Calculated properties

According to DFT-r2SCAN, a (010) slab of orthorhombic TaNbN2 (Pmm2) (7.3 Å film) has a mean distance to the nearest neighbour of 2.142 Å, a distance between the film's outermost nuclei of 5.742 Å and a shortest distance between two atoms of 2.046 Å. According to DFT-PBE, the (11-20) surface of GeSi3 (P3m1) (3.9 Å film, hydrogen-capped) has a calculated smallest direct gap of 3.151 eV.